DFT results

HSEsol run on Mg₁₃GeTe₇Se₇ (#146) finished: enthalpy of formation = -1.08 eV atom⁻¹
HSE06+D3 run on CuMg2AlTe4 (I-4) finished: enthalpy of formation = -0.67 eV atom⁻¹
r2SCAN+rVV10 run on Mo₂V₂O₁₁ (#11) finished: enthalpy of formation = -2.26 eV atom⁻¹
DFT (r2SCAN) run on Pd₃Ni₁₈Ta₇ (#11) finished: enthalpy of formation = -0.33 eV atom⁻¹
r2SCAN+rVV10 run on ZnRhSr (#129) finished: enthalpy of formation = -0.32 eV atom⁻¹
DFT (r2SCAN) run on Ga₅Lu₃O₁₂ garnet finished: enthalpy of formation = -2.79 eV atom⁻¹
r2SCAN+U run on schafarzikite (FeSb₂O₄) finished: enthalpy of formation = -1.51 eV atom⁻¹
r2SCAN+rVV10 run on MgZnGe2AsP3 (P1) finished: enthalpy of formation = -0.30 eV atom⁻¹
DFT (r2SCAN) run on ZnGeO₃ (#15) finished: enthalpy of formation = -1.75 eV atom⁻¹
DFT (r2SCAN) run on AlZn₂Nb (#123) finished: enthalpy of formation = -0.33 eV atom⁻¹
DFT (r2SCAN) run on ScRu2Ga (Fm-3m) finished: enthalpy of formation = -0.46 eV atom⁻¹
DFT (r2SCAN) run on SbB₇O₁₂ (#1) finished: enthalpy of formation = -2.38 eV atom⁻¹
r2SCAN+U run on ThPb₂O₄ (#139) finished: enthalpy of formation = -2.58 eV atom⁻¹
DFT (r2SCAN) run on Ti₉Zn₂CdHgN₈ (#160) finished: enthalpy of formation = -1.51 eV atom⁻¹
r2SCAN+U run on Ni₈O₉ (#162) finished: enthalpy of formation = -1.10 eV atom⁻¹
DFT (r2SCAN) run on Cu2SiS3 (Imm2) finished: enthalpy of formation = -0.54 eV atom⁻¹
r2SCAN+rVV10 run on Ti₂Sc₁₄Mg₇Te₂₈Se₄ (#8) finished: enthalpy of formation = -1.29 eV atom⁻¹
hybrid DFT (HSE06) run on BeCdSi₂N₄ (#82) finished: enthalpy of formation = -0.79 eV atom⁻¹
r2SCAN+rVV10 run on Sr₉Tl₅NaO₁₂ (#157) finished: enthalpy of formation = -2.31 eV atom⁻¹
DFT (r2SCAN) run on Co3Pt (P2/m) finished: enthalpy of formation = -0.04 eV atom⁻¹
r2SCAN+rVV10 run on Cd₆Mg₂Ca (#71) finished: enthalpy of formation = -0.16 eV atom⁻¹
DFT (r2SCAN) run on Pt₂SrO₅ (#136) finished: enthalpy of formation = -1.25 eV atom⁻¹
DFT (r2SCAN) run on CsPr₅Ru₉Ir₃Si₁₀Bi₂ (#25) finished: enthalpy of formation = -0.83 eV atom⁻¹
r2SCAN+rVV10 run on PaTlO₃ (#221) finished: enthalpy of formation = -2.97 eV atom⁻¹